Simulation summary

monoclinic zirconium oxide (P2₁/c), Al_Zr-C_O, charge +2, spin 1/2, on the O site with 3 Zr at a mean 2.09 Å, about C1 symmetry, nucleus: Zr with 7 O at 2.08 to 2.30 Å, 3.21 Å from the atom with the most spin by PBEsol on HSE06 geometries (remark: the isotropic part is numerically unsure by about 3 MHz; the isotropic part lacks core polarization) => isotropic component of the ⁹¹Zr hyperfine tensor -23.7 MHz
HfZrO₄ (HZO) (Pc), Mg_Hf-V_O, polar orthorhombic phase, Hf and Zr in alternate (001) planes, charge -1, spin 1/2, on the O site with 2 Hf and 1 Zr at a mean 2.11 Å, about C1 symmetry, nucleus: Zr with 6 O at 2.02 to 2.23 Å, with the most spin by PBEsol on HSE06 geometries (remark: the isotropic part is numerically unsure by about 3 MHz; the isotropic part lacks core polarization) => isotropic component of the ⁹¹Zr hyperfine tensor -90.1 MHz
ZrSiO4 (I41/amd), Al on Si's site, charge 0, spin 1/2, about Cs symmetry, nucleus: Zr with 8 O at 2.07 to 2.30 Å, 2.22 Å from the atom with the most spin by r²SCAN on HSE06 geometries (remark: a lower, rearranged state exists; the isotropic part is numerically unsure by about 3 MHz; the isotropic part lacks core polarization; in a test radical the isotropic part was over 25% off the all-electron value) => isotropic component of the ⁹¹Zr hyperfine tensor 7.15 MHz
quartz (silicon dioxide) (P3₂21), As_Si-Zr_Si, charge 0, spin 1/2, about C1 symmetry, nucleus: Zr with 5 O at 1.92 to 2.84 Å, part of the defect, 3.25 Å from the atom with the most spin by DD-PBE0 on HSE06 geometries (remark: this charge is never the stable one; the isotropic part is numerically unsure by about 3 MHz; the isotropic part lacks core polarization) => isotropic component of the ⁹¹Zr hyperfine tensor -0.37 MHz
monoclinic hafnium dioxide, In_Hf-Zr_Hf, charge 0, spin 1/2, about C1 symmetry, nucleus: Zr with 7 O at 2.02 to 2.27 Å, part of the defect, 3.87 Å from the atom with the most spin by DD-PBE0 on HSE06 geometries (remark: the isotropic part is numerically unsure by about 3 MHz; the isotropic part lacks core polarization) => isotropic component of the ⁹¹Zr hyperfine tensor 0.34 MHz